Calculated properties

gaseous BCl(OH)2, name: chlorodihydroxyborane by binary-encounter-Bethe (BEB) theory on G0W0 levels//ωB97X-D3(BJ) (remark: not checked against measurements) -> electron-impact ionization rate constant (Maxwellian EEDF, T_e = 2 eV) 8.5e-17 m³/s, electron-impact ionization rate constant (Maxwellian EEDF, T_e = 3 eV) 9.7e-16 m³/s, electron-impact ionization rate constant (Maxwellian EEDF, T_e = 5 eV) 8.1e-15 m³/s, electron-impact ionization rate constant (Maxwellian EEDF, T_e = 10 eV) 5e-14 m³/s
gaseous SeEtCl, name: chloro(ethyl)selenium by binary-encounter-Bethe (BEB) theory on G0W0 levels//ωB97X-D3(BJ) (remark: not checked against measurements) -> electron-impact ionization rate constant (Maxwellian EEDF, T_e = 2 eV) 5e-16 m³/s, electron-impact ionization rate constant (Maxwellian EEDF, T_e = 3 eV) 3.6e-15 m³/s, electron-impact ionization rate constant (Maxwellian EEDF, T_e = 5 eV) 2.2e-14 m³/s, electron-impact ionization rate constant (Maxwellian EEDF, T_e = 10 eV) 1.1e-13 m³/s
gaseous WCl5(C2H4), name: pentachloro(ethylene)tungsten by binary-encounter-Bethe (BEB) theory on G0W0 levels//ωB97X-D3(BJ) (remark: not checked against measurements) -> electron-impact ionization rate constant (Maxwellian EEDF, T_e = 2 eV) 6.5e-16 m³/s, electron-impact ionization rate constant (Maxwellian EEDF, T_e = 3 eV) 5.7e-15 m³/s, electron-impact ionization rate constant (Maxwellian EEDF, T_e = 5 eV) 3.9e-14 m³/s, electron-impact ionization rate constant (Maxwellian EEDF, T_e = 10 eV) 2e-13 m³/s
gaseous AlMe3(AsH3), name: (arsine)trimethylaluminium by binary-encounter-Bethe (BEB) theory on G0W0 levels//ωB97X-D3(BJ) (remark: not checked against measurements) -> electron-impact ionization rate constant (Maxwellian EEDF, T_e = 2 eV) 5.7e-16 m³/s, electron-impact ionization rate constant (Maxwellian EEDF, T_e = 3 eV) 4.6e-15 m³/s, electron-impact ionization rate constant (Maxwellian EEDF, T_e = 5 eV) 2.9e-14 m³/s, electron-impact ionization rate constant (Maxwellian EEDF, T_e = 10 eV) 1.5e-13 m³/s
gaseous SiCl2(NMe2), name: dichloro(dimethylamido)silicon by binary-encounter-Bethe (BEB) theory on G0W0 levels//ωB97X-D3(BJ) (remark: not checked against measurements) -> electron-impact ionization rate constant (Maxwellian EEDF, T_e = 2 eV) 5.3e-16 m³/s, electron-impact ionization rate constant (Maxwellian EEDF, T_e = 3 eV) 4e-15 m³/s, electron-impact ionization rate constant (Maxwellian EEDF, T_e = 5 eV) 2.5e-14 m³/s, electron-impact ionization rate constant (Maxwellian EEDF, T_e = 10 eV) 1.3e-13 m³/s
gaseous Cu(OMe)2, name: dimethoxocopper by binary-encounter-Bethe (BEB) theory on Hartree-Fock orbitals with an ωB97M-V threshold (remark: not checked against measurements; its ionization threshold is unsure) -> electron-impact ionization rate constant (Maxwellian EEDF, T_e = 2 eV) 1.9e-16 m³/s, electron-impact ionization rate constant (Maxwellian EEDF, T_e = 3 eV) 1.6e-15 m³/s
gaseous OsO4, name: osmium tetroxide by binary-encounter-Bethe (BEB) theory on G0W0 levels//ωB97X-D3(BJ) (remark: not checked against measurements) -> electron-impact ionization rate constant (Maxwellian EEDF, T_e = 2 eV) 6.6e-17 m³/s, electron-impact ionization rate constant (Maxwellian EEDF, T_e = 3 eV) 8.4e-16 m³/s, electron-impact ionization rate constant (Maxwellian EEDF, T_e = 5 eV) 7.7e-15 m³/s, electron-impact ionization rate constant (Maxwellian EEDF, T_e = 10 eV) 5.1e-14 m³/s
gaseous Mo(OMe), name: methoxomolybdenum by binary-encounter-Bethe (BEB) theory on G0W0 levels//ωB97X-D3(BJ) (remark: not checked against measurements) -> electron-impact ionization rate constant (Maxwellian EEDF, T_e = 2 eV) 1.1e-15 m³/s, electron-impact ionization rate constant (Maxwellian EEDF, T_e = 3 eV) 5.9e-15 m³/s, electron-impact ionization rate constant (Maxwellian EEDF, T_e = 5 eV) 2.7e-14 m³/s, electron-impact ionization rate constant (Maxwellian EEDF, T_e = 10 eV) 1.1e-13 m³/s
gaseous MoF3, name: molybdenum trifluoride by binary-encounter-Bethe (BEB) theory on G0W0 levels//ωB97X-D3(BJ) (remark: not checked against measurements) -> electron-impact ionization rate constant (Maxwellian EEDF, T_e = 2 eV) 1.3e-16 m³/s, electron-impact ionization rate constant (Maxwellian EEDF, T_e = 3 eV) 1.1e-15 m³/s, electron-impact ionization rate constant (Maxwellian EEDF, T_e = 5 eV) 7.7e-15 m³/s, electron-impact ionization rate constant (Maxwellian EEDF, T_e = 10 eV) 4.5e-14 m³/s
gaseous In(NMe2)2, name: bis(dimethylamido)indium by binary-encounter-Bethe (BEB) theory on G0W0 levels//ωB97X-D3(BJ) (remark: not checked against measurements) -> electron-impact ionization rate constant (Maxwellian EEDF, T_e = 2 eV) 1.3e-15 m³/s, electron-impact ionization rate constant (Maxwellian EEDF, T_e = 3 eV) 7.3e-15 m³/s, electron-impact ionization rate constant (Maxwellian EEDF, T_e = 5 eV) 3.8e-14 m³/s, electron-impact ionization rate constant (Maxwellian EEDF, T_e = 10 eV) 1.7e-13 m³/s
gaseous CHFI2, name: fluorodiiodomethane by binary-encounter-Bethe (BEB) theory on G0W0 levels//ωB97X-D3(BJ) (remark: not checked against measurements) -> electron-impact ionization rate constant (Maxwellian EEDF, T_e = 2 eV) 6.1e-16 m³/s, electron-impact ionization rate constant (Maxwellian EEDF, T_e = 3 eV) 4.5e-15 m³/s, electron-impact ionization rate constant (Maxwellian EEDF, T_e = 5 eV) 2.5e-14 m³/s, electron-impact ionization rate constant (Maxwellian EEDF, T_e = 10 eV) 1.1e-13 m³/s
gaseous MoCl2(NMe2), name: dichloro(dimethylamido)molybdenum by binary-encounter-Bethe (BEB) theory on G0W0 levels//ωB97X-D3(BJ) (remark: not checked against measurements) -> electron-impact ionization rate constant (Maxwellian EEDF, T_e = 2 eV) 7.2e-16 m³/s, electron-impact ionization rate constant (Maxwellian EEDF, T_e = 3 eV) 5.3e-15 m³/s, electron-impact ionization rate constant (Maxwellian EEDF, T_e = 5 eV) 3.2e-14 m³/s, electron-impact ionization rate constant (Maxwellian EEDF, T_e = 10 eV) 1.6e-13 m³/s
gaseous MoO2Cl2(NMe3), name: dichlorodioxo(trimethylamine)molybdenum by binary-encounter-Bethe (BEB) theory on G0W0 levels//ωB97X-D3(BJ) (remark: not checked against measurements) -> electron-impact ionization rate constant (Maxwellian EEDF, T_e = 2 eV) 4e-16 m³/s, electron-impact ionization rate constant (Maxwellian EEDF, T_e = 3 eV) 3.9e-15 m³/s, electron-impact ionization rate constant (Maxwellian EEDF, T_e = 5 eV) 2.9e-14 m³/s, electron-impact ionization rate constant (Maxwellian EEDF, T_e = 10 eV) 1.6e-13 m³/s
gaseous SnBr2, name: tin dibromide by binary-encounter-Bethe (BEB) theory on G0W0 levels//ωB97X-D3(BJ) (remark: not checked against measurements) -> electron-impact ionization rate constant (Maxwellian EEDF, T_e = 2 eV) 6e-16 m³/s, electron-impact ionization rate constant (Maxwellian EEDF, T_e = 3 eV) 4.6e-15 m³/s, electron-impact ionization rate constant (Maxwellian EEDF, T_e = 5 eV) 2.7e-14 m³/s, electron-impact ionization rate constant (Maxwellian EEDF, T_e = 10 eV) 1.2e-13 m³/s
gaseous ZnH(NHtBu), name: (tert-butylamido)hydridozinc by binary-encounter-Bethe (BEB) theory on G0W0 levels//ωB97X-D3(BJ) (remark: not checked against measurements) -> electron-impact ionization rate constant (Maxwellian EEDF, T_e = 2 eV) 4.9e-16 m³/s, electron-impact ionization rate constant (Maxwellian EEDF, T_e = 3 eV) 3.6e-15 m³/s, electron-impact ionization rate constant (Maxwellian EEDF, T_e = 5 eV) 2.3e-14 m³/s, electron-impact ionization rate constant (Maxwellian EEDF, T_e = 10 eV) 1.2e-13 m³/s
gaseous Y(SH)2, name: bis(sulfanyl)yttrium by binary-encounter-Bethe (BEB) theory on G0W0 levels//ωB97X-D3(BJ) (remark: not checked against measurements) -> electron-impact ionization rate constant (Maxwellian EEDF, T_e = 2 eV) 1.7e-15 m³/s, electron-impact ionization rate constant (Maxwellian EEDF, T_e = 3 eV) 8.5e-15 m³/s, electron-impact ionization rate constant (Maxwellian EEDF, T_e = 5 eV) 3.8e-14 m³/s, electron-impact ionization rate constant (Maxwellian EEDF, T_e = 10 eV) 1.4e-13 m³/s
gaseous TeMe(NHtBu), name: (tert-butylamido)(methyl)tellurium by binary-encounter-Bethe (BEB) theory on G0W0 levels//ωB97X-D3(BJ) (remark: not checked against measurements) -> electron-impact ionization rate constant (Maxwellian EEDF, T_e = 2 eV) 1.3e-15 m³/s, electron-impact ionization rate constant (Maxwellian EEDF, T_e = 3 eV) 7.7e-15 m³/s, electron-impact ionization rate constant (Maxwellian EEDF, T_e = 5 eV) 4.1e-14 m³/s, electron-impact ionization rate constant (Maxwellian EEDF, T_e = 10 eV) 1.8e-13 m³/s
gaseous Ge(NMe2), name: (dimethylamido)germanium by binary-encounter-Bethe (BEB) theory on G0W0 levels//ωB97X-D3(BJ) (remark: not checked against measurements) -> electron-impact ionization rate constant (Maxwellian EEDF, T_e = 2 eV) 1.3e-15 m³/s, electron-impact ionization rate constant (Maxwellian EEDF, T_e = 3 eV) 6.1e-15 m³/s, electron-impact ionization rate constant (Maxwellian EEDF, T_e = 5 eV) 2.7e-14 m³/s, electron-impact ionization rate constant (Maxwellian EEDF, T_e = 10 eV) 1.1e-13 m³/s
gaseous PdO(OH), name: hydroxooxopalladium by binary-encounter-Bethe (BEB) theory on G0W0 levels//ωB97X-D3(BJ) (remark: not checked against measurements) -> electron-impact ionization rate constant (Maxwellian EEDF, T_e = 2 eV) 1.8e-16 m³/s, electron-impact ionization rate constant (Maxwellian EEDF, T_e = 3 eV) 1.6e-15 m³/s, electron-impact ionization rate constant (Maxwellian EEDF, T_e = 5 eV) 1.1e-14 m³/s, electron-impact ionization rate constant (Maxwellian EEDF, T_e = 10 eV) 6e-14 m³/s
gaseous NbF5(py), name: pentafluoro(pyridine)niobium by binary-encounter-Bethe (BEB) theory on G0W0 levels//ωB97X-D3(BJ) (remark: not checked against measurements) -> electron-impact ionization rate constant (Maxwellian EEDF, T_e = 2 eV) 1.9e-16 m³/s, electron-impact ionization rate constant (Maxwellian EEDF, T_e = 3 eV) 2.1e-15 m³/s, electron-impact ionization rate constant (Maxwellian EEDF, T_e = 5 eV) 1.8e-14 m³/s, electron-impact ionization rate constant (Maxwellian EEDF, T_e = 10 eV) 1.2e-13 m³/s
gaseous WH2Cl4, name: tetrachlorodihydridotungsten by binary-encounter-Bethe (BEB) theory on G0W0 levels//ωB97X-D3(BJ) (remark: not checked against measurements) -> electron-impact ionization rate constant (Maxwellian EEDF, T_e = 2 eV) 3.6e-16 m³/s, electron-impact ionization rate constant (Maxwellian EEDF, T_e = 3 eV) 3.6e-15 m³/s, electron-impact ionization rate constant (Maxwellian EEDF, T_e = 5 eV) 2.6e-14 m³/s, electron-impact ionization rate constant (Maxwellian EEDF, T_e = 10 eV) 1.4e-13 m³/s
gaseous WF6(NMe3), name: hexafluoro(trimethylamine)tungsten by binary-encounter-Bethe (BEB) theory on G0W0 levels//ωB97X-D3(BJ) (remark: not checked against measurements) -> electron-impact ionization rate constant (Maxwellian EEDF, T_e = 2 eV) 1.1e-16 m³/s, electron-impact ionization rate constant (Maxwellian EEDF, T_e = 3 eV) 1.5e-15 m³/s, electron-impact ionization rate constant (Maxwellian EEDF, T_e = 5 eV) 1.5e-14 m³/s, electron-impact ionization rate constant (Maxwellian EEDF, T_e = 10 eV) 1.1e-13 m³/s
gaseous ReMe3, name: trimethylrhenium by binary-encounter-Bethe (BEB) theory on G0W0 levels//ωB97X-D3(BJ) (remark: not checked against measurements) -> electron-impact ionization rate constant (Maxwellian EEDF, T_e = 2 eV) 1.8e-15 m³/s, electron-impact ionization rate constant (Maxwellian EEDF, T_e = 3 eV) 8.6e-15 m³/s, electron-impact ionization rate constant (Maxwellian EEDF, T_e = 5 eV) 3.9e-14 m³/s, electron-impact ionization rate constant (Maxwellian EEDF, T_e = 10 eV) 1.6e-13 m³/s
gaseous CaF2, name: calcium difluoride by binary-encounter-Bethe (BEB) theory on G0W0 levels//ωB97X-D3(BJ) (remark: not checked against measurements) -> electron-impact ionization rate constant (Maxwellian EEDF, T_e = 2 eV) 6.7e-17 m³/s, electron-impact ionization rate constant (Maxwellian EEDF, T_e = 3 eV) 7.4e-16 m³/s, electron-impact ionization rate constant (Maxwellian EEDF, T_e = 5 eV) 5.8e-15 m³/s, electron-impact ionization rate constant (Maxwellian EEDF, T_e = 10 eV) 3.3e-14 m³/s